PBEsol ΔSCF on r2SCAN+rVV10 geometries run on hydroxylated (-111) surface of monoclinic HfO2 with 2.3 terminal and 2.3 bridging OH groups per nm², Cl atom (in Cl3Ti; bonded to Ti, and to Hf of the surface; one of 2 alike) of the adsorbed product of the step O-H* + TiCl4 → O-TiCl3* + HCl, coverage 0.76 per nm² (remark: not checked against measurements; the product may have lower forms) finished: Cl 2p3/2 core-level shift (CLS) from the line of Cl bound to Ti in gas-phase TiCl4 = -2.10 eV
HSE06 ΔSCF on r2SCAN+rVV10 geometries run on α-cristobalite SiO2(101) with 4.9 single silanols per nm², Cl atom (in Cl3HfMgO; bonded to Hf; accepting an H bond from O; one of 2 alike) of the adsorbed product of the step Mg-O-H* + HfCl4 → Mg-O-HfCl3* + HCl (earlier: MgCp2 binds at O-H and loses Cp as CpH, then H2O replaces the grafted group's Cp with OH, releasing CpH), coverage 0.61 per nm² (remark: not checked against measurements; the product may have lower forms) finished: Cl 2p3/2 core-level shift (CLS) from the line of Cl bound to Hf in gas-phase HfCl4 = -1.01 eV
PBEsol ΔSCF on r2SCAN+rVV10 geometries run on amorphous Al2O3 surface with OH at an areal density of 7.2 nm⁻², Cl atom (bonded to Ta; accepting an H bond from O; one of 4 alike) of intact adsorbed TaCl5, coverage 0.90 per nm² (remark: not checked against measurements; one small patch, and a learned potential made the glass; the surface is metastable, as it has a lower form; a bond of the surface opens) finished: Cl 2p3/2 CLS (ref. Cl bonded to Ta in TaCl5 gas, heavy-neighbour distance 2.27 Å) = -2.97 eV
RPBE ΔSCF on r2SCAN+rVV10 geometries run on Ru(0001), with a quarter layer of O in hcp hollows (2×2), Cl atom (bonded to 3 Ru of the surface) of reacted SiH2Cl2 (split into ClHSi (on O and Ru), H (on Ru) and Cl (on Ru)), coverage 0.99 per nm² (remark: not checked against measurements; other products may be lower) finished: ΔE_B(Cl 2p3/2) relative to Si-bonded Cl in SiH2Cl2 gas with the surface's pre-adsorption work function added = -2.75 eV